DFT results

r2SCAN+rVV10 predicts that 1,2,4-triazole adsorbed on Si0.5Ge0.5(100)-(2×1), with one H on each dimer atom (coverage 0.82 per nm², intact) (remark: one random arrangement of the alloy) has a net atoms-in-molecules (Bader) charge on the adsorbate of 0.00 e and a VL shift upon adsorption of -0.55 eV.

rev-vdW-DF2 predicts that pseudomorphic nickel on aluminum (110) (remark: the same calculation in r2SCAN+rVV10 missed its lab check on wetting; two layers have merged into one denser, buckled layer; includes a change of the substrate itself; a form with a torn or sheared substrate is lower) has an energy change per atom on transferring metal from its unstrained bulk to monolayer 3 of -0.29 eV and an energy to add 3 monolayers together from the unstrained bulk metal, per cell with one atom in each of -0.05 eV.

RPBE//r2SCAN+rVV10 gives the reaction O-H* + O-Zr(C5H5)(NMe2)2* → (O)2Zr(C5H5)(NMe2)* + HNMe2 (later ligand exchange; following O-H* + ZrCp(NMe2)3 → O-Zr(C5H5)(NMe2)2* + HNMe2; the grafted Zr is bonded to one O and two OH of the surface) on hydroxylated (0001) surface of α-Al$_2$O$_3$ with a bridging OH density of 15.3 nm⁻² (1.37 nm² cell) (remark: r2SCAN+rVV10 missed its lab check on barriers; no saddle was found) a ΔE‡_overall, largest rise from any state to a subsequent one, desorption step included of 0.00 eV.

CCSD(T)//PBE0-D3(BJ) predicts that the gas-phase reaction AsH2(hmds) → AsH + SiMe3(NHSiMe3) (hmds: bis(trimethylsilyl)amido) (remark: not checked against measurements) has a ΔH$_{rxn}$ at 298 K of 117.6 kJ mol⁻¹.

LAK on r2SCAN geometries predicts that a Zn atom (bonded to 4 O; 2.61 Å from the defect) at interstitial H (charge +1; as a hydroxyl; nearest metals Ga at 2.5 Å, Zn at 2.6 Å, Zn at 2.6 Å, Zn at 2.7 Å and Zn at 2.7 Å) in amorphous indium gallium zinc oxide with an atomic ratio of In:Ga:Zn = 1:3:2 (remark: such values missed their lab check; a learned potential made the glass) has a ⁶⁷Zn NMR quadrupolar coupling parameter C_Q of -12.0 MHz.

PBE0-D3(BJ)//ωB97X-D3(BJ) predicts that the gas-phase ligand exchange MoOCl4 + SiH2I2 → MoOCl3I + SiH2ClI (remark: not checked against measurements) has a Δ$_r$H(298 K) of -13.6 kJ mol⁻¹.

r2SCAN on r2SCAN+rVV10 geometries gives an F atom (bonded to Ta; F-Ta 1.83 Å) of intact adsorbed TaF5 on p(2×2) asymmetric-dimer reconstruction of clean Si(100) (coverage 0.85 per nm²) (remark: partly dissociated, with a bond stretched by over 18%) a ground-state Bader charge of F of -0.60 e.

harmonic transition-state theory on rev-vdW-DF2 gives O* + NH$_2$* → OH* + NH* on Si-terminated NiSi$_2$(111) (remark: this method missed its lab check on barriers) a log10 of the forward rate coefficient in s⁻¹ per surface site at 200 °C, for unit coverages of the reactants of 9.7, a log10 of the forward rate coefficient in s⁻¹ per surface site at 300 °C, for unit coverages of the reactants of 9.9, a log10 of the forward rate coefficient in s⁻¹ per surface site at 400 °C, for unit coverages of the reactants of 10.1 and a log₁₀(k_−1/s⁻¹), reverse step, per site with θ = 1 for each reacting adsorbate, T = 300 °C of 11.5.